Simulation summary

r²SCAN+rVV10 run on KLiBr₂ (Cmcm) finished: average Bader volume per K atom = 21.8 Å³, average Bader volume per Li atom = 3.8 Å³, average Bader volume per Br atom = 44.4 Å³
r²SCAN+rVV10 run on BiCu2Se3 (C2/m) finished: average Bader volume per Bi atom = 24.5 Å³, average Bader volume per Cu atom = 13.6 Å³, average Bader volume per Se atom = 29.0 Å³
r2SCAN run on Ir₄SiP (P4/mmm) finished: average Bader volume per Ir atom = 17.6 Å³, average Bader volume per Si atom = 6.2 Å³, average Bader volume per P atom = 10.3 Å³
r²SCAN+rVV10 run on RbHg₅Br₁₁ (C2/m) finished: average Bader volume per Rb atom = 29.3 Å³, average Bader volume per Hg atom = 23.7 Å³, average Bader volume per Br atom = 35.1 Å³
r²SCAN+rVV10 run on Cs₂Mg₂Po₃ (C2/m) finished: average Bader volume per Cs atom = 42.3 Å³, average Bader volume per Mg atom = 8.1 Å³, average Bader volume per Po atom = 64.3 Å³
r²SCAN+U+rVV10 run on CuAu₂InO₆ (C2/c) finished: average Bader volume per Cu atom = 10.2 Å³, average Bader volume per Au atom = 17.8 Å³, average Bader volume per In atom = 12.2 Å³, average Bader volume per O atom = 11.5 Å³
r²SCAN+U+rVV10 run on Ag₅NiBr₈ (Immm) finished: average Bader volume per Ag atom = 19.0 Å³, average Bader volume per Ni atom = 11.4 Å³, average Bader volume per Br atom = 30.1 Å³
r²SCAN+rVV10 run on Th₅PSe₄ (I4/mmm) finished: average Bader volume per Th atom = 23.8 Å³, average Bader volume per P atom = 27.6 Å³, average Bader volume per Se atom = 27.8 Å³
r²SCAN+rVV10 run on MnVTe₄ (P2/m) finished: average Bader volume per Mn atom = 12.2 Å³, average Bader volume per V atom = 11.6 Å³, average Bader volume per Te atom = 33.4 Å³
r2SCAN run on BaGa₂GeO₆ (C2/c) finished: average Bader volume per Ba atom = 24.3 Å³, average Bader volume per Ga atom = 9.9 Å³, average Bader volume per Ge atom = 7.9 Å³, average Bader volume per O atom = 16.8 Å³
r2SCAN run on HfZrAl₂ (Amm2) finished: average Bader volume per Hf atom = 18.4 Å³, average Bader volume per Zr atom = 17.2 Å³, average Bader volume per Al atom = 20.6 Å³
r2SCAN run on MoFe2Ge3 (Pmc21) finished: average Bader volume per Mo atom = 15.4 Å³, average Bader volume per Fe atom = 12.0 Å³, average Bader volume per Ge atom = 16.0 Å³
r2SCAN run on LaMg₃Rh₄ (P4/mmm) finished: average Bader volume per La atom = 18.4 Å³, average Bader volume per Mg atom = 5.5 Å³, average Bader volume per Rh atom = 24.6 Å³
r2SCAN run on HfTi₂Nb (P4/mmm) finished: average Bader volume per Hf atom = 23.3 Å³, average Bader volume per Ti atom = 14.5 Å³, average Bader volume per Nb atom = 23.8 Å³
r2SCAN run on MgNiCu₂ (P4/mmm) finished: average Bader volume per Mg atom = 5.0 Å³, average Bader volume per Ni atom = 15.1 Å³, average Bader volume per Cu atom = 14.6 Å³
r²SCAN+rVV10 run on FrSnAs (P63mc) finished: average Bader volume per Fr atom = 41.5 Å³, average Bader volume per Sn atom = 34.4 Å³, average Bader volume per As atom = 33.1 Å³